Computed values

crystal  space group  system  functional  remark  result
(110) Ag₄Sn surface  I4/m, tetragonal  13.8 Å thick layer  DFT (r2SCAN)  -  near-Fermi-level density of states (DOS, window half-width ≈ 0.2 eV) 0.295 states/eV per atom
(001) Ni₃In₄ surface  C2/m, monoclinic  4.9 Å thick layer  DFT (r2SCAN)  doubtful: the average over energy may be far from the value at the Fermi level itself, and can even change the other way  near-Fermi-level density of states (DOS, window half-width ≈ 0.2 eV) 0.584 states/eV per atom
(100) MnPt₇Ge₂ surface  I4/mmm, tetragonal  3.9 Å thick layer  DFT (r2SCAN)  doubtful  near-Fermi-level density of states (DOS, window half-width ≈ 0.2 eV) 0.458 states/eV per atom
(10-10) Co₅Pd surface  P-3m1, trigonal  4.4 Å thick layer  DFT (LDA)  -  near-Fermi-level density of states (DOS, window half-width ≈ 0.2 eV) 1.184 states/eV per atom; near-E_F spin polarization -73.27 %; highest spin moment of any atom 1.918 μB
(010) CrPdAs surface  Pnma, orthorhombic  5.7 Å thick layer  hybrid DFT (HSE06)  -  near-Fermi-level density of states (DOS, window half-width ≈ 0.2 eV) 0.424 states/eV per atom; near-E_F spin polarization -4.54 %; highest spin moment of any atom 3.841 μB
(100) ScRu₂Ga₂ surface  P4/mbm, tetragonal  14.1 Å thick layer  DFT (PBEsol)  -  near-Fermi-level density of states (DOS, window half-width ≈ 0.2 eV) 0.527 states/eV per atom
MgAg2Zn  Fm-3m  (110) surface, 4.5 Å film  hybrid DFT (HSE06)  doubtful  near-Fermi-level density of states (DOS, window half-width ≈ 0.2 eV) 0.423 states/eV per atom
Pt₂Ga₂Al  P-3m1, trigonal  -  DFT (PBEsol)  -  near-Fermi-level density of states (DOS, window half-width ≈ 0.2 eV) 0.204 states/eV per atom; VRH shear modulus G 57.71 GPa; isotropic Young's modulus in the Voigt–Reuss–Hill (VRH) scheme 154.3 GPa; C11 227.6 GPa; C12 112.2 GPa; C13 116.5 GPa
Y₄Ru₃Ni  I4/mmm, tetragonal  -  hybrid DFT (HSE06)  -  near-Fermi-level density of states (DOS, window half-width ≈ 0.2 eV) 0.448 states/eV per atom
(11-20) Sc₄Ag₂ZnGa surface  R-3m, rhombohedral  11.8 Å thick layer  hybrid DFT (HSE06)  -  near-Fermi-level density of states (DOS, window half-width ≈ 0.2 eV) 0.578 states/eV per atom
MgSc₂Zn  P4mm, tetragonal  -  AM05  -  near-Fermi-level density of states (DOS, window half-width ≈ 0.2 eV) 1.094 states/eV per atom; mean Fermi velocity ⟨v_F⟩ 2.839 10⁵ m/s
(11-20) La₂RhPtP₂ surface  P-6m2, hexagonal  8.3 Å thick layer  GAM  -  near-Fermi-level density of states (DOS, window half-width ≈ 0.2 eV) 0.631 states/eV per atom
(110) Ti₂CoGa surface  P4/mmm, tetragonal  9.8 Å thick layer  DFT (PBEsol)  -  near-Fermi-level density of states (DOS, window half-width ≈ 0.2 eV) 1.065 states/eV per atom
(010) Ru₂AgCu₃ surface  Amm2, orthorhombic  7.5 Å thick layer  hybrid DFT (HSE06)  -  near-Fermi-level density of states (DOS, window half-width ≈ 0.2 eV) 0.338 states/eV per atom
(100) BaCaSb surface  P4/nmm, tetragonal  12.3 Å thick layer  vdW-DF2  -  near-Fermi-level density of states (DOS, window half-width ≈ 0.2 eV) 1.144 states/eV per atom
(100) La₄Sn₂O surface  I4/mmm, tetragonal  9.6 Å thick layer  r2SCAN+D3(BJ)-ATM  -  near-Fermi-level density of states (DOS, window half-width ≈ 0.2 eV) 1.121 states/eV per atom